Simulation summary

r2SCAN ΔSCF on r2SCAN+rVV10 geometries gives a surface Mg atom (bonded to 5 O, and to F of the adsorbate; 0.1 Å above the adsorbate-free surface's top heavy atom; one of 4 alike) beside intact adsorbed WF6 on clean MgO(100) surface (surface coverage 0.71 nm⁻²) (remark: its lab check passed, but had no case like this; a bond of the surface opens) a core-level Mg 2p3/2 binding-energy shift (relative to the substrate's own line) of 0.81 eV, an initial-state part of the Mg 2p3/2 shift (relative to the substrate's own line) of 0.57 eV and a final-state (screening) part of the Mg 2p3/2 shift (relative to the substrate's own line) of 0.24 eV.